DFT results

According to PBEsol0, KCuSi2 [#123] has a theoretical band gap of 1.47 eV. At the r2SCAN meta-GGA level, a neutral N vacancy (site 2 of 4) in In3N2P [P3m1] (36-atom cell) shows an average outward displacement of the defect's nearest neighbors of -0.076 angstrom and a greatest distance moved by any host atom of 0.580 angstrom. According to PET-OMat-S (machine-learned potential), ScTiNi [Pnma] has a formation enthalpy of -0.36 eV per atom. According to DFT (PBEsol), Y6CuBi2 [#157] has a spin polarization P close to the Fermi level of -2.25 % and a largest on-site spin moment of 0.221 μB.